{"formula": "B substituting for Si at the Σ9 (221)[1-10] symmetric tilt grain boundary in fluorite CoSi2", "case": "solute coverage of one atom per 1.27 nm²", "xc": "RPBE", "remark": "not checked against measurements", "E_seg at the most stable segregation site, relative to a substitutional site in bulk CoSi2 (negative if bound) [eV]": -1.03}